formula	case	functional	kinetic energy of O along the surface normal at t = 6.21 fs [eV]	kinetic energy of O along the surface normal at t = 12.51 fs [eV]	kinetic energy of O along the surface normal at t = 19.26 fs [eV]	kinetic energy of O along the surface normal at t = 26.87 fs [eV]	kinetic energy of O along the surface normal at t = 35.14 fs [eV]	kinetic energy of O along the surface normal at t = 42.84 fs [eV]
unterminated α-Al2O3(0001)	recoil ejection of O from the surface, single trajectory, 15.08 eV given to the O 0.14 Å lower than the top atom of the slab (3 O-Al bonds to the surface), directed 50° off the outward normal along a random unobstructed azimuth, 1.37 nm² lateral cell, 0 K	r²SCAN molecular dynamics	5.68	4.77	4.09	3.70	3.12	2.68